Task: estimate the r²SCAN+D3(BJ) result for Ga3AlSe3S (space group P3m1) (at 1.5 GPa).
Answer: volume strain εV -4.226 %

Task: estimate the vdW-DF3-opt2 result for laitakarite (Bi4Se3) (space group R-3m) (+2.4% uniaxial strain along [0001]).
Answer: E(ε) − E(0) 1.293 meV per atom and σ (uniaxial, tension positive) 0.668 GPa

Task: estimate the PBEsol result for Sr2MnGa2O6 (space group R-3m) (at 5 GPa).
Answer: density of states N(E) averaged over approximately EF ± 0.4 eV 0.075 states/eV per atom, DOS spin polarization near EF -63.10 % and maximum site-projected spin moment 2.826 Bohr magnetons

Q: What does PBEsol give for MgMnO3 (space group Cmcm) (remark: not the ground state)?
A: The formation energy from the elements is -2.0 eV per atom.

Task: estimate the WC result for B1 indium(III) nitride (biaxially strained by -2.4% in the (001) plane).
Answer: min. optical phonon freq. at Γ (imag. as negative) 185.9 1/cm

Task: estimate the HSE06 result for BiInHf₆ (space group Pm3̄) (remark: doubtful: it includes the strain energy of another functional's geometry).
Answer: formation energy from the elements -0.1 eV per atom

Task: estimate the PBEsol result for AlMn₃Ta₂ (space group Cmmm) (biaxially strained by +1.2% in the (001) plane).
Answer: net magnetic moment μ 0.3 Bohr magnetons per atom

Task: estimate the r²SCAN0 result for GaTlSeTe (space group P6̄m2) (biaxially strained by -1.5% in the (0001) plane).
Answer: theoretical bandgap 1.0 eV

Q: What does PET-OMat-S (machine-learned potential) give for NiPd₉Sb₂ (space group P4/mmm)?
A: The modulus of rigidity (Hill average) is 44.45 GPa, the Hill Young's modulus EH is 121.3 GPa, the single-crystal elastic constant C11 is 189.7 GPa, the single-crystal elastic constant C12 is 129.9 GPa, the single-crystal elastic constant C13 is 128.9 GPa and the single-crystal elastic constant C33 is 183.8 GPa.

Task: estimate the PBEsol result for Au₅Mo (space group P6̄2m).
Answer: K0 193 GPa

Q: What does PET-OMat-S (machine-learned potential) give for ScHgCsCl₆ (space group P312)?
A: The V/N is 35 Å³ per atom.

Task: estimate the TASK result for TiSnBr₆ (space group C2/m) (remark: doubtful).
Answer: hole conductivity effective mass (directional harmonic mean) 0.333 m0

Task: estimate the r2SCAN result for Zr5TaSi4 (space group P4/m) (+2.4% biaxial strain in the (001) plane).
Answer: a 7.143 Å, lattice parameter c 3.649 Å, mass density 6.684 g/cm3, mean distance to the closest neighbouring atom 2.659 Å, shortest Si nearest-neighbour distance 2.496 Å and d_max from Si to its first coordination shell 2.861 Å

Q: What does PET-OMat-S (machine-learned potential) give for Ta₂Zr₂C₃ (space group C2/m) (remark: without LO-TO splitting)?
A: The highest optical phonon frequency at Γ is 666 1/cm.

Task: estimate the r2SCAN result for Li₂GeSe₃ (space group Cm).
Answer: K0 23 GPa

Q: What does MS-B86bl give for CsAsCl₆ (space group F4̄3m) (in the CsVCl₆ lattice)?
A: The conduction-band effective mass is 1.59 m0.

Q: What does HSE06 give for hcp aluminum (under +5.4% shear between [0001] and [112̄0])?
A: The density of states N(E) averaged over approximately EF ± 0.2 eV is 0.355 states/eV per atom and the ⟨vF⟩ is 16.25 10⁵ m/s.

Task: estimate the mBEEF result for KRb₂I₃Br₆ (space group C2/m) (remark: doubtful).
Answer: hole conductivity effective mass (directional harmonic mean) 1.604 m0

Q: What does r2SCAN give for CdCs₂S₂ (space group Ibam)?
A: The conduction-band effective mass is 0.31 m0.

Task: estimate the PBEsol result for Rh₄HfLa₂Ge₃ (space group P4̄m2).
Answer: theoretical bandgap 0.0 eV

Q: What does HSE06 give for NiN₄H₆O₄ (space group C2/m)?
A: The theoretical bandgap is 3.6 eV.

Task: estimate the HSE06 result for HgZn4S3Se2 (space group Imm2).
Answer: theoretical minimum direct energy gap 2.032 eV

Q: What does PBEsol give for Sn₃Cu₂AuPd₆ (space group Pmmm)?
A: The Debye characteristic temperature from elastic data is 275.4 K.

Q: What does rVV10 give for Mo2Sn2S7Se (space group P3m1) (at 1 GPa)?
A: The a is 3.534 Å, the lattice parameter c is 23.12 Å, the mass density is 4.864 g/cm3, the mean distance to the closest neighbouring atom is 2.536 Å and the average of the 6 shortest interatomic distances from the Mo site is 2.519 Å.